First-principles data

According to DFT (PBEsol), orthorhombic As₂U (space group Pnma) (under biaxial strain of +2.4% in the (100) plane) has a magnetic moment of 0.66 Bohr magnetons per atom. According to r2SCAN meta-GGA, monoclinic Br₂HgMn (space group C2/m) has a magnetic moment of 0.00 Bohr magnetons per atom. At the DFT-LDA level, CrPt4Ni3 (space group I4/mmm) (-3.6% uniaxial strain along [001]) shows a magnetic moment of 0.08 Bohr magnetons per atom. At the r2SCAN meta-GGA level, rhombohedral Mn₂MoN (space group R3m) shows a magnetic moment of 1.07 Bohr magnetons per atom. At the DFT (PBEsol) level, CrCo8 (space group I4/mmm) (+0.8% uniaxial strain along [100]) (remark: doubtful) shows a magnetic moment of 0.97 Bohr magnetons per atom. According to HISS, orthorhombic CdPrSe₃Tl (space group Cmcm) (cell parameters taken from CsPrCdSe₃) has a magnetic moment of 0.33 Bohr magnetons per atom. According to r2SCAN meta-GGA, triclinic C₄CrHfZr₂ (space group P1) (ordered variant in Cm) has a magnetic moment of 0.24 Bohr magnetons per atom. According to PBEsol+SOC, tetragonal FeGa₅U (space group I4/mmm) (remark: doubtful: the cells may differ in a second way, such as a distortion that only some of them made, so their differences needn't come from the stated change) has a magnetic moment of 0.01 Bohr magnetons per atom.